{"formula": "NaNbO3 ilmenite", "case": "sp. gr. R-3, zero applied stress", "xc": "r2SCAN+rVV10", "remark": "not checked against measurements; the ilmenite-type cell's phonons weren't tested", "average Na–ligand bond length [Å]": 2.371, "effective coordination number of Na": 5.9, "average Nb–ligand bond length [Å]": 1.962, "effective coordination number of Nb": 5.3}
{"formula": "Ruddlesden-Popper Sr3Ti2O7 with 2 La for Sr and 2 Na for Sr in 2 formula units", "case": "lowest arrangement found, stress-free, space group Cc", "xc": "r2SCAN+rVV10", "remark": "not checked against measurements", "average Na–ligand bond length [Å]": 2.650, "shortest bond distance involving sodium [Å]": 2.469, "effective coordination number of Na": 8, "largest deviation of Na from its ideal lattice site [Å]": 0.12, "average La–ligand bond length [Å]": 2.631, "shortest bond distance involving lanthanum [Å]": 2.453}